Computed values

[r²SCAN] La2IrPtIn4 (Amm2, no. 38): formation energy = -0.79 eV per atom